Computed values

Within r2SCAN+rVV10, CsLiPuCl6 in #163 is found to have a shear modulus of elasticity of 5.6 GPa, an elastic modulus (E) of 14.9 GPa, a Poisson's coefficient ν of 0.34, a mass density of 3.32 g cm⁻³, a bulk modulus under hydrostatic loading of 14.8 GPa and a universal elastic anisotropy (A_U) of 1.9.
Ag2HgSeI2 in Cmc21 was studied in r2SCAN+rVV10, where its minimum Hg–Se interatomic distance equals 2.49 angstrom, its minimum Ag–Se interatomic distance equals 2.67 angstrom and its minimum Ag–I interatomic distance equals 2.79 angstrom.
Within r2SCAN, RbSrBO3 in #194 is found to have an electron occupation of the 4p subshell per rubidium atom of 5.9, an occupied Rb 4p band center relative to the valence band maximum of -9.67 eV, an electron occupation of the 2p subshell per boron atom of 1.1, an occupied B 2p band center relative to the valence band maximum of -3.99 eV, an electron occupation of the 2p subshell per oxygen atom of 5.2 and an occupied O 2p band center relative to the valence band maximum of -2.39 eV.
Within r2SCAN, Hf6GaP2 in #189 is found to have a C11 of 265 GPa, a C12 of 97.3 GPa, a C13 of 96.6 GPa, a C33 of 219 GPa and a C44 of 97.9 GPa.